First-principles data

mBEEF run on GaCuNi2 (space group P4/mmm, #123) finished: ΔH_f = -0.31 eV atom⁻¹
HSE06@PBE run on RbCNS (space group Pbcm), on the lattice of KCNS finished: calculated minimum direct band gap = 5.104 eV
r2SCAN run on PdNb8 (space group Fmmm, #69) finished: density of states within about 0.2 eV of the Fermi energy = 0.922 states/eV per atom, Voigt–Reuss–Hill shear modulus = 51.91 GPa, Hill-averaged Young's modulus = 142.2 GPa, Voigt-Reuss-Hill Poisson ratio ν_VRH = 0.370, longitudinal wave velocity of the polycrystalline aggregate = 5.318 km s⁻¹, polycrystalline transverse sound velocity = 2.415 km s⁻¹
r²SCAN+D3(BJ) run on AgCN (space group R3m, #160), biaxially strained by +1% in the (11-20) plane, cell otherwise fixed (remark: doubtful: it relaxed to a cell whose proportions differ from the given one's by over 8%) finished: electron band mass = 0.61 mₑ
PBEsol+D3(BJ) run on ZnSr2O2Cl2 (space group C2/m, #12) (remark: doubtful: it includes the strain energy of another functional's geometry) finished: ΔH_f = -2.54 eV atom⁻¹
PBEsol run on CdPb4S3Se2 (space group I4/mmm, #139) finished: ΔH_f = -0.51 eV atom⁻¹
r2SCAN run on Au2Pd (space group C2/m, #12) finished: ΔH_f = -0.10 eV atom⁻¹
LDA run on NaSbO3 (space group Cmcm) finished: calculated minimum direct band gap = 1.104 eV [experimental value: NaSbO3 (ilmenite, R-3): band gap 3.6 eV]